Si(111), with one H on each top Si atom, etch step (*Si)SiHCl2 + H2O(g) → *SiH + SiHCl2(OH)(g) (H2O breaking the last Si-Si back bond), 1.15 nm² cell | transition-state theory on RPBE//r2SCAN+rVV10 (remark: r2SCAN+rVV10 missed its lab check on barriers) | decadic logarithm of the barrier-crossing frequency per vacant site in s⁻¹ from the gas at 1 Torr and 25 °C: -22.6 | decadic logarithm of the barrier-crossing frequency per vacant site in s⁻¹ from the gas at 1 Torr and 250 °C: -11.9 | decadic logarithm of the barrier-crossing frequency per vacant site in s⁻¹ from the gas at 1 Torr and 600 °C: -6.1
SiO2 (amorphous, OH coverage 4.1 nm⁻²), reaction O-H* + SiHCl3 → O-SiCl3* + H2 (first ligand exchange), slab area 1.45 nm² per cell | transition-state theory on r2SCAN+rVV10 (remark: this method missed its lab check on barriers; one patch of a glass that a learned potential made) | log10 of the number of barrier crossings per second per free site from the gas at 1 Torr and 100 °C: -7.4 | log10 of the number of barrier crossings per second per free site from the gas at 1 Torr and 200 °C: -5.8 | log10 of the number of barrier crossings per second per free site from the gas at 1 Torr and 300 °C: -4.6 | log10 of the number of barrier crossings per second per free site from the gas at 1 Torr and 400 °C: -3.9 | base-10 log of the elementary-step rate constant, in s⁻¹, from the adsorbed initial state at 100 °C: -4.1 | base-10 log of the elementary-step rate constant, in s⁻¹, from the adsorbed initial state at 200 °C: -0.8
adsorbate-free GaP(001) in the 2×4 mixed-dimer structure, reaction PH3(g) → PH2* + H* (dissociative adsorption; PH2 goes to the Ga atom and H to the P atom) at the two atoms of one dimer (bare Ga and bare P), periodic surface cell, 2.36 nm² | transition-state theory on rev-vdW-DF2//r2SCAN+rVV10 (remark: r2SCAN+rVV10 missed its lab check on barriers) | log10 of the number of barrier crossings per second per free site from the gas at 1 Torr, 400 °C: -0.1 | log10 of the number of barrier crossings per second per free site from the gas at 1 Torr, 550 °C: 0.4 | log10 of the number of barrier crossings per second per free site from the gas at 1 Torr, 700 °C: 0.9 | log10[k(400 °C)/s⁻¹], starting from the adsorbed state: 6.1 | log10[k(550 °C)/s⁻¹], starting from the adsorbed state: 7.3 | log10[k(700 °C)/s⁻¹], starting from the adsorbed state: 8.1
Ge(100)-(2×1), with one H on each dimer atom, etch step (*Ge)2(*GeH)GeH + NH3(g) → (*Ge)(*GeH)GeH(NH2) + *GeH (NH3 breaking the Ge-Ge back bond), 1.28 nm² cell | transition-state theory on RPBE//r2SCAN+rVV10 (remark: r2SCAN+rVV10 missed its lab check on barriers) | decadic logarithm of the barrier-crossing frequency per vacant site in s⁻¹ from the gas at 1 Torr and 25 °C: -27.5 | decadic logarithm of the barrier-crossing frequency per vacant site in s⁻¹ from the gas at 1 Torr and 250 °C: -14.7 | decadic logarithm of the barrier-crossing frequency per vacant site in s⁻¹ from the gas at 1 Torr and 600 °C: -7.7
β-Si3N4 (0001) surface with NH2 and NH densities of 6.0 and 6.0 nm⁻², respectively, reaction N-SiCl3* + NH3 → N-SiCl2(NH2)* + HCl (co-reactant's ligand exchange; following N-H* + SiCl4 → N-SiCl3* + HCl; the grafted Si is bonded to one NH of the surface), periodic surface cell, 1.50 nm² | transition-state theory on HSE06-D3(BJ)//r2SCAN+rVV10 (remark: r2SCAN+rVV10 missed its lab check on barriers; the products lie above the transition state) | log10 of the number of barrier crossings per second per free site from the gas at 1 Torr, 100 °C: -1.0 | log10 of the number of barrier crossings per second per free site from the gas at 1 Torr, 200 °C: -0.5 | log10 of the number of barrier crossings per second per free site from the gas at 1 Torr, 300 °C: -0.2 | log10 of the number of barrier crossings per second per free site from the gas at 1 Torr, 400 °C: 0.0 | log10[k(100 °C)/s⁻¹], starting from the adsorbed state: 8.1 | log10[k(200 °C)/s⁻¹], starting from the adsorbed state: 9.1
Si0.5Ge0.5(100)-(2×1), with one F on each dimer atom, etch step (*GeF)(*Si)2SiF + HF(g) → (*GeF)(*Si)SiF2 + *SiH (HF breaking the Si-Si back bond), at the Si that starts bonded to F at 1.60, Si at 2.35, Si at 2.36 and Ge at 2.47 Å, whose 2.36 Å bond breaks, 1.22 nm² cell | transition-state theory on rev-vdW-DF2//r2SCAN+rVV10 (remark: r2SCAN+rVV10 missed its lab check on barriers; one random arrangement of the alloy) | decadic logarithm of the barrier-crossing frequency per vacant site in s⁻¹ from the gas at 1 Torr and 25 °C: -14.3 | decadic logarithm of the barrier-crossing frequency per vacant site in s⁻¹ from the gas at 1 Torr and 250 °C: -6.8 | decadic logarithm of the barrier-crossing frequency per vacant site in s⁻¹ from the gas at 1 Torr and 600 °C: -2.8 | log base 10 of the per-second reaction rate constant of the adsorbed species at 25 °C: -12.4 | log base 10 of the per-second reaction rate constant of the adsorbed species at 250 °C: -1.6 | log base 10 of the per-second reaction rate constant of the adsorbed species at 600 °C: 4.2
4H-polytype SiC(0001) covered by H, reaction SiHCl(g) + H* → SiH2Cl* (insertion in a surface bond) at a surface Si atom, periodic surface cell, 0.98 nm² | transition-state theory on rev-vdW-DF2//r2SCAN+rVV10 (remark: not checked against measurements) | log10 of the number of barrier crossings per second per free site from the gas at 1 Torr, 1100 °C: 2.1 | log10 of the number of barrier crossings per second per free site from the gas at 1 Torr, 1350 °C: 2.1 | log10 of the number of barrier crossings per second per free site from the gas at 1 Torr, 1600 °C: 2.1 | log10[k(1100 °C)/s⁻¹], starting from the adsorbed state: 11.0